Simulation summary

| formula | space group | case | functional | bulk modulus K [GPa] |
|---|---|---|---|---|
| HgZnTeSe | R3m | - | Stillinger-Weber (force field) | 56 |
| GeSSe | P3m1 | - | PBEsol+D3(BJ) | 49 |
| Mg₆O₄SeS | P3̄m1 | (1,1) superlattice | SevenNet-l3i5 (machine-learned potential) | 118 |
| Cu₂InSb | Pmn2₁ | - | SevenNet-0 (machine-learned potential) | 73 |
| CoPtCu₂ | P4mm | - | PET-OMat-S (machine-learned potential) | 171 |
| Ir₂Cu₃Ni₃ | P2/c | (2,2) superlattice | PET-OMat-S (machine-learned potential) | 203 |
| Li₂Cu₂TiS₄ | Cm | (2,2) superlattice | PET-OMAD-S (machine-learned potential) | 50 |
| Fe₄CoNiPt₂ | Pmmm | (1,1) superlattice | SevenNet-l3i5 (machine-learned potential) | 185 |
| TiSnSi₂Ge₄ | P4̄2m | (1,1) superlattice | PET-MAD-S 1.6 (machine-learned potential) | 66 |
| NaAgTe | P4/nmm | - | SevenNet-0 (machine-learned potential) | 24 |
| GeSi2 | I41/amd | - | GFN1-xTB (tight binding) | 78 |
| MoWSe₂Te₂ | P6̄m2 | (1,1) superlattice | PBE+D3(BJ) | 54 |